Computed values

formula	space group	system	functional	remark	result	measured
SiTeS	I2_12_12_1	-	SevenNet-l3i5 (machine-learned potential)	-	polycrystalline transverse sound velocity 1.851 km/s; Debye temperature from elastic constants 197.4 K	-
Al2AsSb	P3m1	Zn substituting for Al (site 1 of 6), 16.7% Zn	rSCAN	-	calculated widest DOS gap near the Fermi level EF 0.508 eV; calculated energy gap between occupied and unoccupied states 0.000 eV	-
NbSeTe	P-6m2	Bi-on-Se substitution (BiSe) (site 1 of 2), 1/12 substitution	PBE	doubtful: the average over energy may be far from the value at the Fermi level itself, and can even change the other way	average DOS within approximately ±0.4 eV of the Fermi level 0.808 states/eV per atom	-
Sr	Fm-3m	(001) surface, 12.0 Å film	r2SCAN+D3(BJ)	doubtful: it includes the strain energy of another functional's geometry	E_surf 0.41 J/m2	-
Y2ScAlN4(11-20) surface	R3m	6.6 Å thick film	PBE	-	E_vac − E_VBM 3.22 eV	-
In4SbP3	P-43m	C substituting for P, 1 in 12	r2SCAN	-	length of lattice vector a 6.011 Å; ⟨d⟩ from the doped site to its 4 NNs 2.231 Å; relative change in volume per atom -2.767 %	-
15R-silicon carbide	-	N-on-C substitution (NC) (site 4 of 5), doped with 5% nitrogen	PBEsol	-	length of lattice vector a 3.076 Å; cell length c 37.70 Å; ⟨d⟩ from the doped site to its 4 NNs 1.915 Å; relative change in volume per atom -0.504 %	-
monoclinic gallium telluride	-	-	LDA	-	calculated direct gap Eg,dir 0.633 eV	band gap 1.69 eV (298 K)